crystal  system  functional  remark  0 K dissociation energy [eV]
gas-phase dissociation CF2=CH⁻ → CF2⁻ + CH  parent molecule: 2,2-difluorovinyl radical  ωB97M-V//ωB97X-D3(BJ)  not checked against measurements  6.61
IrBr⁺ + CO dissociation channel of isolated IrBr(CO)⁺  -  ωB97M-V//ωB97X-D3(BJ)  not checked against measurements  2.19
gas-phase dissociation Zr(NH2)(NMe2)2⁺ → Zr(NH2)(NMe2) + NMe2⁺  -  ωB97M-V//ωB97X-D3(BJ)  not checked against measurements; a ground state's spin is unsure; spin-contaminated; the ion is taken intact, though it has a lower isomer  7.42
the gas-phase dissociation TaCl4(OMe)⁺ → TaCl4 + OCH3⁺ (rearranged)  -  ωB97M-V//ωB97X-D3(BJ)  not checked against measurements  1.33
the gas-phase dissociation Nb(NMe2)4⁺ → Nb(NMe2)3⁺ + NMe2  -  ωB97M-V//ωB97X-D3(BJ)  not checked against measurements  3.70
gas-phase reaction CuBr$_{2}$⁻ → CuBr⁻ + Br  -  ωB97M-V//ωB97X-D3(BJ)  not checked against measurements; the double hybrid and the other functionals disagree  4.87
unimolecular decomposition of the isolated SnH(OH)$_{2}$ cation to SnH(OH) + OH⁺  -  ωB97M-V//ωB97X-D3(BJ)  not checked against measurements  7.69
gas-phase dissociation AsH2(NEtMe)⁻ → AsH(NEtMe)⁻ + H  -  ωB97M-V//ωB97X-D3(BJ)  not checked against measurements; the ion is at best metastable  1.19
unimolecular decomposition of the isolated SnF(OH)$_{2}$ cation to SnF(OH) + OH⁺  -  ωB97M-V//ωB97X-D3(BJ)  not checked against measurements  5.92
CO loss from the weakly bound gas-phase complex Ru(CO)$_{4}$(NH$_{3}$)⁻ to give Ru(CO)$_{3}$(NH$_{3}$)⁻  -  ωB97M-V//ωB97X-D3(BJ)  not checked against measurements  1.60
the gas-phase dissociation IrF2⁻ → IrF + F⁻  -  ωB97M-V//ωB97X-D3(BJ)  not checked against measurements  4.08
gas-phase dissociation CuCp(N2)⁻ → CuCp⁻ + N2  -  ωB97M-V//ωB97X-D3(BJ)  not checked against measurements; a structure keeps a stray imaginary mode; the ion is at best metastable  0.08
the gas-phase dissociation W(CF3)F5⁻ → W(CF3)F4 + F⁻  -  ωB97M-V//ωB97X-D3(BJ)  not checked against measurements  4.80
gas-phase fragmentation of the NiPr⁻ anion to CH$_{3}$CHN⁻ and neutral CH$_{3}$  parent molecule: isopropylnitrene  ωB97M-V//ωB97X-D3(BJ)  not checked against measurements  0.55
the gas-phase dissociation IrOBr4⁻ → IrBr4 + O⁻  -  ωB97M-V//ωB97X-D3(BJ)  not checked against measurements; unsure, as CCSD(T) disagrees; a ground state's spin is unsure  6.03
gas-phase dissociation HCOF⁻ → FCO⁻ (much stretched) + H  -  ωB97M-V//ωB97X-D3(BJ)  not checked against measurements; the ion is at best metastable  1.30
GeH(NH$_{2}$)⁺ → H⁺ + Ge(NH$_{2}$) in the gas phase  -  ωB97M-V//ωB97X-D3(BJ)  not checked against measurements  7.66
gas-phase dissociation InMe(O2CH)⁻ → InMe + O2CH⁻  -  ωB97M-V//ωB97X-D3(BJ)  not checked against measurements  1.44
GaH$_{2}$(OH$_{2}$)⁻(g, loosely bound complex) → GaH(OH$_{2}$)(g) + H⁻(g)  -  ωB97M-V//ωB97X-D3(BJ)  not checked against measurements  2.30
gas-phase dissociation SnH3Et⁻ → SnH2Et⁻ + H  -  ωB97M-V//ωB97X-D3(BJ)  not checked against measurements; the ion is at best metastable  0.87
CrOCl$_{2}$⁺ → Cl⁺ + CrOCl in the gas phase  -  ωB97M-V//ωB97X-D3(BJ)  not checked against measurements  5.82
gas-phase dissociation (SiMe2OMe)2O⁺ (rearranged) → CH3OSi(CH3)OSi(CH3)2OCH3⁺ (rearranged) + CH3  parent molecule: 1,3-dimethoxytetramethyldisiloxane  ωB97M-V//ωB97X-D3(BJ)  not checked against measurements  0.24
gas-phase dissociation SeHMe⁺ → SeH + CH3⁺  -  ωB97M-V//ωB97X-D3(BJ)  not checked against measurements  3.47
gas-phase dissociation GeMe3(OPh)⁺ → GeMe2(OPh) + CH3⁺  -  ωB97M-V//ωB97X-D3(BJ)  not checked against measurements  5.65